First-principles data

compound; symmetry; case; theory; nearest-neighbor distance averaged over all atoms [Å]; avg. NN distance at the K site (13 neighbors) [Å]
KGeBi; #186; on the lattice of RbGeBi; r²SCAN; 3.070; 3.984